| Crystal | Space group | Functional | CIE L* | Redness (a*) | b* value | CIELAB chroma C* |
|---|---|---|---|---|---|---|
| SmCr₂Si₂ | I4/mmm, #139 | DFT-r2SCAN | 77 | 2 | 7 | 8 |
| Mg₆NiRh₅ | Immm, #71 | DFT-r2SCAN | 81 | 0.00 | 3 | 3 |
| Ba₂MgPt₃Sb₄ | P4̄m2, #115 | r2SCAN+rVV10 | 68 | -3 | 1 | 3 |
| Sc6FeSn2 | P-62m | DFT-r2SCAN | 74 | -1 | 3 | 4 |
| Ti3TaAl2 | P-3m1 | DFT-r2SCAN | 78 | 1 | 1 | 1 |
| Sc₄Pd₃Ge | R3̄m, #166 | DFT-r2SCAN | 67 | 7 | 7 | 9 |
| niobium monoarsenide | Pnma, #62 | DFT-r2SCAN | 75 | 0.00 | 2 | 2 |
| SmRuAsO | P4/nmm | DFT-r2SCAN | 73 | -3 | 7 | 7 |